Simulation summary

We ran DFT (r2SCAN) on HfPt7 [I4/mmm, #139] and found that its Hf 5d projected DOS at the Fermi level (states/eV per Hf atom) is 0.12 and its Pt 5d projected DOS at the Fermi level (states/eV per Pt atom) is 0.96.

We ran DFT (r2SCAN) on Mn2NiZn [P4mm, #99] and found that its Mn 3d projected DOS at the Fermi level (states/eV per Mn atom) is 0.34, its Ni 3d projected DOS at the Fermi level (states/eV per Ni atom) is 0.68 and its Zn 3d projected DOS at the Fermi level (states/eV per Zn atom) is 0.008.

When GdOsB2 [Pnma, #62] is calculated with DFT (r2SCAN), the Gd 5d projected DOS at the Fermi level (states/eV per Gd atom) is 0.26, the Gd 4f projected DOS at the Fermi level (states/eV per Gd atom) is 0.052, the Os 5d projected DOS at the Fermi level (states/eV per Os atom) is 0.78 and the B 2p projected DOS at the Fermi level (states/eV per B atom) is 0.20.

When CaCoSi [P4/nmm, #129] is calculated with r2SCAN+rVV10, the Ca 3d projected DOS at the Fermi level (states/eV per Ca atom) is 0.47, the Co 3d projected DOS at the Fermi level (states/eV per Co atom) is 0.44 and the Si 3p projected DOS at the Fermi level (states/eV per Si atom) is 0.27.